Within vdW-DF2, WCl5 adsorbed on bare Pd(111) (coverage 0.95 per nm², intact) (remark: the program warned about an electronic state) is found to have a shortest W(adsorbate)-Pd(surface) bond length of 2.69 Å.